Calculated properties

GaSb in R-3m was studied in HISS (remark: doubtful: it includes the strain energy of another functional's geometry), where its energy difference ΔE with respect to the zincblende phase equals 97.97 meV/atom.